Simulation summary

When rhombohedral ordered Mg0.5Cd0.5O (space group R3m, No. 160) is calculated with r2SCAN+D3(BJ) (remark: doubtful), the mean high-frequency relative permittivity is 3.983 and the direction-averaged n(0) is 1.996.

We ran PBEsol on orthorhombic ordered HfSn0.5Ge0.5O4 (space group C222, No. 21) and found that its mean high-frequency relative permittivity is 4.238 and its direction-averaged n(0) is 2.059.

We ran PBEsol on orthorhombic GePb3S4 (space group Amm2, No. 38) (remark: doubtful) and found that its mean high-frequency relative permittivity is 17.36 and its direction-averaged n(0) is 4.167.

When monoclinic Al2Ga2O8Si (space group C2/m, No. 12) is calculated with PBEsol, the mean high-frequency relative permittivity is 3.430 and the direction-averaged n(0) is 1.852.

When tetragonal AsBiCa2K2 (space group P4mm, No. 99) (+0.75% isotropic strain within the (001) plane) is calculated with r2SCAN+D3(BJ)-ATM, the mean high-frequency relative permittivity is 5.747 and the direction-averaged n(0) is 2.397.

We ran PBEsol on triclinic Br5ClInSr2Tl (space group P1, No. 1) and found that its mean high-frequency relative permittivity is 3.578 and its direction-averaged n(0) is 1.892.

We ran PBEsol on monoclinic ordered Zn0.5Cd0.5Ga2O4 (space group C2/m, No. 12) (under +2.4% shear between [001] and [010]) (remark: doubtful) and found that its mean high-frequency relative permittivity is 4.711 and its direction-averaged n(0) is 2.171.

We ran PBEsol on monoclinic BeCd4MgSe2Te4 (space group C2, No. 5) (uniaxial strain ∥ [010]: -1%) (remark: doubtful) and found that its mean high-frequency relative permittivity is 7.901 and its direction-averaged n(0) is 2.811.

We ran PBEsol on tetragonal AgInMg2Se4 (space group I-42m, No. 121) (+1.5% biaxial strain parallel to (100), zero out-of-plane strain) (remark: doubtful) and found that its mean high-frequency relative permittivity is 6.755 and its direction-averaged n(0) is 2.599.

When LiLuS2 (space group R-3m) is calculated with PBEsol, the mean high-frequency relative permittivity is 6.308, the direction-averaged n(0) is 2.511 and the double refraction (n_e − n_o) is -0.265.

When monoclinic Cd3LiO4Tl (space group Cm, No. 8) is calculated with PBEsol (remark: doubtful), the mean high-frequency relative permittivity is 6.617 and the direction-averaged n(0) is 2.572.

When monoclinic Ba2Li2S2Se3Zr (space group C2/m, No. 12) is calculated with r2SCAN (remark: doubtful), the mean high-frequency relative permittivity is 5.744 and the direction-averaged n(0) is 2.397.